First-principles data

formula & symmetry & case & method & theoretical band gap E$_{g}$ [eV] \\
\hline
Rb$_{2}$SbBr$_{6}$ & No. 225 & (001) plane strained biaxially by -3% & RPBE & 0.00 \\
MoRe3 & Pmm2 & - & revPBE & 0.00 \\
Zr$_{3}$Si$_{5}$C$_{8}$ & No. 156 & - & HSE06 & 1.51 \\
GaBN$_{2}$ & No. 189 & - & r2SCAN+rVV10 & 2.75 \\
Ge$_{3}$Si$_{2}$C & No. 156 & (0001) plane strained biaxially by -0.5% & GFN1-xTB (tight binding) & 0.00 \\
Ge$_{5}$SiN$_{8}$ & No. 82 & (100) plane strained biaxially by -3% & PBE & 2.42 \\
Ba$_{3}$CaBr$_{8}$ (barium calcium bromide) & No. 221 & - & HSE06@PBE & 4.93 \\
TiTaCu2 & Pmm2 & - & PBE & 0.00 \\